Computed values

Task: estimate the PBEsol ΔSCF on r²SCAN+rVV10 geometries result for a C atom (in C5H15N2O3Sn; bonded to 3 H and O) of the adsorbed product of the step O-SnMe(NMe2)2* + O3 → O-Sn(NMe2)2(OOOMe)* (earlier: SnMe(NMe2)3 binds at O-H and loses NMe2 as HNMe2) on α-cristobalite SiO2(101) with 4.9 Q³ silanols/nm² (coverage 0.61 per nm²) (remark: not checked against measurements; the product may have lower forms).
Answer: core-level C 1s binding-energy shift (relative to C bonded to 3 H and Sn in gaseous SnMe(NMe2)3) 1.86 eV

Task: estimate the r²SCAN+rVV10 result for the band of the Ti-Cl stretch of Cl bonded to Ti (mixed with the antisymmetric Hf-O stretch of O bonded to three Hf and Ti; antisymmetric Hf-O stretch of OH bonded to two Hf; one mode per cell) at the reacting site after the step O-H* + TiCl4 → O-TiCl3* + HCl on hydroxylated (-111)-oriented monoclinic HfO2 surface with 2.3 × 10¹⁴ terminal and 2.3 × 10¹⁴ bridging OH per cm² (1.3 nm² cell) (remark: not checked against measurements; the product may have lower forms; less sure, as it couples to atoms that were held).
Answer: surface-normal component of the infrared intensity per cell 36 km/mol